Calculated properties

HSE06 run on wurtzite AlN, Al-site Si neighboring Al-site Zr (SiAl–ZrAl), ground-state configuration in each charge state (remark: not checked against measurements) finished: relaxation volume (charge +1, Fermi level at the valence band top) = 5.9 Å³, relaxation volume (charge +1, Fermi level at the conduction band bottom) = 12.9 Å³, slope of the formation energy with tensile biaxial strain in the (001) plane (charge +1, Fermi level at the valence band top) = -101 meV/%, slope of the formation energy with tensile strain under uniaxial stress along [100] (charge +1, Fermi level at the valence band top, minimum over orientations) = -66 meV/%, slope of the formation energy with tensile strain under uniaxial stress along [100] (charge +1, Fermi level at the valence band top, maximum over orientations) = -8 meV/%